Computed values

NaTaSe2 in P-6m2 / DFT (LDA) / heat of formation: -0.97 eV atom⁻¹